{"compound": "Zn9CaSr2", "space_group": "C2/m", "system": "(100)-oriented surface, 4.5 Å thick film", "method": "r2SCAN+SOC", "remark": "doubtful", "density of states within about 0.2 eV of the Fermi level [states/eV per atom]": 0.697}